Simulation summary

HISS predicts that V_O near the a-HfO2/a-In2O3 interface (0.6 Å into the amorphous In2O3 from interface 1, at a site bonded to 1 Hf + 2 In) (remark: one site in one model; shallow levels aren't counted; a lower state of another sort isn't counted; a lower structure may be missing) has a stable defect charge at EF − EV = 0, with EV that of a-In2O3 of 2 e and an equilibrium defect charge in the n-type limit, EF = EC of amorphous In2O3 of 0.00 e.